Simulation summary

r²SCAN+D3(BJ) run on CdBr2 (R-3m) finished: volume = 29.0 A^3/atom
r2SCAN run on CaAlSnH (P3m1) finished: volume = 20.7 A^3/atom
PBEsol+D3(BJ) run on KAlSeTe (I212121), +3.6% uniaxial strain along [010] finished: volume = 29.8 A^3/atom
PET-OMat-S (machine-learned potential) run on ordered Mg0.4Hg0.4Zn0.2S (#160) finished: volume = 24.0 A^3/atom
MS-B86bl run on Ir10NiPt (#139) finished: volume = 13.8 A^3/atom
rSCAN run on ordered CuIn0.5Al0.5Se2 (#82) finished: volume = 23.1 A^3/atom
r2SCAN run on RbCdIrI4Cl2 (#5) finished: volume = 37.6 A^3/atom
PET-OMAD-S (machine-learned potential) run on sodium hydrogen selenide (#160) finished: volume = 18.8 A^3/atom